DFT results

Within HSE06 on r²SCAN geometries, an O atom (bonded to 1 In, 1 Ga and 1 Zn at 1.86 to 2.13 Å) in low-density amorphous InGaZnO₄ (4.75 g/cm³) (defect-free, quenched sample 5) (remark: such values missed their lab check; a learned potential made the glass) is found to have a ¹⁷O NMR quadrupolar coupling parameter C_Q of 5.38 MHz.
Within rev-vdW-DF2, the band of the rock of CH3 bonded to C (mixed with the C-C stretch of CH3 bonded to C; the 3rd highest in wavenumber of 4 such; 2 modes per cell) at the reacting site after the step N-H* + Hf(NEtMe)4 → N-Hf(NEtMe)3* + HNEtMe on alpha-cristobalite SiO₂ (101) surface carrying 4.9 × 10¹⁴ NH₂/cm² (1.6 nm² cell) (remark: such values missed their lab check in r2SCAN+rVV10; one of several forms of this termination; the product may have lower forms) is found to have a harmonic freq. (intensity-weighted avg.) of 861 cm^-1.